amorphous Ta54Hf25Zr21 oxide / r2SCAN with HSE06's shift (remark: a learned potential made the glass) / calculated Tauc gap energy E_T 4.78 eV / RI at 633 nm 2.132
amorphous B34Si31N19C16 at 2.394 g/cm³ / r2SCAN with HSE06's shift (remark: a learned potential made the glass; this method failed a lab check: refractive index) / RI at 633 nm 3.050
amorphous TiO2–Y2O3–ZrO2–SiO2 (33.9 mol% TiO2, 17 mol% Y2O3, 29.2 mol% ZrO2, 19.9 mol% SiO2) / DFT-r2SCAN (remark: a learned potential made the glass) / static relative permittivity ε_r 19.3
amorphous SnO2–HfO2–Ga2O3–WO3 (55.9 mol% SnO2, 21.5 mol% HfO2, 7.5 mol% Ga2O3, 15.1 mol% WO3) / r2SCAN with HSE06's shift (remark: a learned potential made the glass) / calculated Tauc gap energy E_T 3.75 eV / RI at 633 nm 2.017
amorphous Ga17Sb37Te40Se6 (at.%) / r2SCAN+rVV10 (remark: a learned potential made the glass) / density (d) 5.658 g/cm³ / modulus of elasticity 25.9 GPa / mean number of nearest neighbours 2.99 / bond length averaged over all bonds 2.769 Å / energy of formation -0.115 eV atom⁻¹
amorphous Si88N12 (mass density 2.424 g cm⁻³) / r2SCAN+rVV10 (remark: a learned potential made the glass) / modulus of elasticity 129 GPa / bond length averaged over all bonds 2.247 Å / energy of formation 0.0506 eV atom⁻¹ / hydrostatic stress (compression positive) 0.11 GPa
amorphous In2O3–SiO2–Ga2O3 (51.6 mol% In2O3, 38.7 mol% SiO2, 9.7 mol% Ga2O3) / r2SCAN+rVV10 (remark: a learned potential made the glass) / density (d) 5.564 g/cm³ / modulus of elasticity 91.7 GPa / average cation coordination 5.08 / bond length averaged over all bonds 2.025 Å / energy of formation -2.12 eV atom⁻¹
amorphous HfO2–TiO2 (71 mol% HfO2, 29 mol% TiO2) / r2SCAN with HSE06's shift (remark: a learned potential made the glass) / calculated Tauc gap energy E_T 4.30 eV / RI at 633 nm 2.182
amorphous HfO2–SiO2 (70 mol% HfO2, 30 mol% SiO2) / DFT-r2SCAN (remark: a learned potential made the glass) / static relative permittivity ε_r 13.7
amorphous Al2O3–SrO–SiO2 (44.9 mol% Al2O3, 47.8 mol% SrO, 7.2 mol% SiO2) / r2SCAN+rVV10 (remark: a learned potential made the glass) / density (d) 3.539 g/cm³ / modulus of elasticity 89.4 GPa / average cation coordination 5.04 / bond length averaged over all bonds 2.142 Å / energy of formation -3.26 eV atom⁻¹
amorphous Zr66Ni34 (at.%) / DFT-r2SCAN (remark: a learned potential made the glass) / density (d) 7.130 g/cm³ / mean number of nearest neighbours 12.3 / bond length averaged over all bonds 2.988 Å / energy of formation -0.192 eV atom⁻¹
amorphous ZrO2–Ta2O5 (94.2 mol% ZrO2, 5.8 mol% Ta2O5) / r2SCAN with HSE06's shift (remark: a learned potential made the glass) / calculated Tauc gap energy E_T 5.00 eV / RI at 633 nm 2.193